Crystal	Case	Theory	Remark	Activation barrier for a jump into an adjacent vacant Zr site [eV]
Li at an Zr site in a-Ru50Zr50	averaged over the different sites	RPBE on r2SCAN geometries	not checked against measurements; a learned potential made the glass; some hops end in hardly any well; only 1 site gave a value; sites were chosen for an easy hop of the host's atom	0.17